monoclinic GaInO₃, (100) facet, 19.1 Å thick layer | r²SCANh | calculated smallest direct gap 3.255 eV; vs measured: bulk GaInO3 (β-Ga2O3 type, C2/m): band gap 3.3 eV (approximate)
trigonal CMoTi (P3m1), (112̄0) facet, 7.5 Å thick layer | DFT (PBE) | density of states within about 0.2 eV of the Fermi level 0.789 states/eV per atom
cubic Al₂CoRu (Fm3̄m), neutral vacancy on the Ru sublattice, periodic cell with 32 atoms | DFT (PBE) | mean outward shift of the defect site's first shell of neighbours -0.045 Å | largest shift of a host atom 0.045 Å
tetragonal C₂TaV (P4/mmm), (110) facet, 8.7 Å thick layer | DFT (PBE) | work function 3.8 eV
CaPd2Ge2 (I4/mmm), Sn substituting for Ge, 1 in 10 | DFT-LDA | density of states within about 0.4 eV of the Fermi level 0.491 states/eV per atom
hexagonal sodium antimonide, (101̄0) facet, 4.6 Å thick layer | DFT-LDA | ionization energy 3.0 eV; vs measured: Na3Sb (P63/mmc): ionisation energy 3.1 eV (film, effective photoemission threshold of photocathode)
h-magnesium oxide, (112̄0) facet, 8.7 Å thick layer | DFT (PBEsol) | electron affinity 2.3 eV; vs measured: MgO (Fm-3m): electron affinity 1.2 eV
trigonal Co₂Rh (P3m1) | DFT (PBE) | density of states within about 0.4 eV of the Fermi level 1.124 states/eV per atom | spin polarisation near the Fermi level -20.97 % | largest spin moment on one atom 1.863 μB
dhcp aluminum (P6₃/mmc), neutral monovacancy (site 1 of 2), 36-atom supercell, referenced to the pure elements | LAK (remark: doubtful: it includes the strain energy of another functional's geometry) | formation energy 0.9 eV
rhombohedral ordered PbS₀.₅Se₀.₅ (R3̄m), (112̄0) facet, 8.6 Å thick layer | HSE06@PBE | ionization energy 5.1 eV
triclinic La₈O₄S₇Se (P1) | DFT (PBEsol) | volume 22 Å³/atom
TiSi2O6 (C222), N substituting for O (next to 2 Si), 4.17% N | HSE06 hybrid DFT | calculated gap between filled and empty levels 2.594 eV | net spin moment of the cell 1 μB | largest spin moment on one atom 0.533 μB